| compound | space group | method | result |
|---|---|---|---|
| AgFeMo2O8 | No. 15 | r2SCAN+U | effective mass of holes at 2° to the ab-plane normal 15 mₑ; mh* (2° from a) 29 mₑ |
| Ba2CdF6 | No. 71 | DFT (r2SCAN) | mh* (∥ c) 6.8 mₑ; hole effective mass along [100] 9.6 mₑ; b-axis hole mass mh,b 9.7 mₑ |
| CaYV2O6 | No. 4 | r2SCAN+U | b-axis hole mass mh,b 3.0 mₑ; hole effective mass along [100] 7.0 mₑ |
| p-dichlorobenzene (C6H4Cl2) | No. 14 | r2SCAN+rVV10 | effective hole mass 23° away from the [101] direction 3.4 mₑ; b-axis hole mass mh,b 8.9 mₑ; mh* (29° from a) 16 mₑ |
| WMo2Cl12 | No. 162 | r2SCAN+U+rVV10 | valence-band hole effective mass within the ab plane 6.6 mₑ; mh* (∥ c) 12 mₑ |
| Sr3Ca5Mn7TiO24 | No. 8 | r2SCAN+U | hole effective mass along [100] 0.96 mₑ; b-axis hole mass mh,b 0.96 mₑ; mh* (∥ c) 14 mₑ |
| BaNi(SeO4)2 | No. 148 | r2SCAN+U | valence-band hole effective mass within the ab plane 3.2 mₑ; mh* (∥ c) 19 mₑ |
| Cs3V2Cl9 | No. 194 | r2SCAN+U+rVV10 | valence-band hole effective mass within the ab plane 7.3 mₑ |
| Rb3LiOsO4 | No. 15 | DFT (r2SCAN) | b-axis hole mass mh,b 22 mₑ; mh* (∥ c) 43 mₑ |
| barium aluminum silicate | No. 164 | DFT (r2SCAN) | valence-band hole effective mass within the ab plane 1.4 mₑ; mh* (∥ c) 22 mₑ |
| Cu3SbS3 | No. 14 | DFT (r2SCAN) | b-axis hole mass mh,b 0.49 mₑ; mh* (20° from a) 1.3 mₑ; effective mass of holes at 20° to the ab-plane normal 2.0 mₑ |
| LiCrCl4 | No. 74 | r2SCAN+U | hole effective mass along [100] 0.83 mₑ |